First-principles data

Calculations on layered hexagonal GaN co-doped with 8.33 cat% Ca and 8.33 cat% Hf, held flat (clamped to the wurtzite phase's (0001) plane at 0% biaxial strain, one quasi-random Ga40Ca4Hf4N48 cell) with r2SCAN meta-GGA (remark: not checked against measurements) yield a lattice parameter a of 3.270 angstrom and a lattice parameter c of 5.055 angstrom. With DFT (PBEsol), we obtain for zb-GaN with 4.17% As on the anion sublattice (stress-free, Ga48N46As2 cell) (remark: not checked against measurements) a lattice parameter a of 4.545 angstrom. Calculations on perovskite SrZrO3 with 1 Mg for Zr and 2 Nb for Zr in 8 formula units (lowest arrangement found, stress-free, space group P-1, pseudocubic axes a ≤ b ≤ c) with r²SCAN+rVV10 (remark: not checked against measurements) yield a lattice parameter a of 4.055 angstrom, a cell length b of 4.058 angstrom, a c of 4.064 angstrom, a volume per formula unit of 66.87 Å³, a ⟨B–X–B⟩ angle (B = octahedral cation, X = bridging anion) of 158.6 deg and a largest cell-angle deviation Δθ<sub>max</sub> from 90° of 0.1 deg.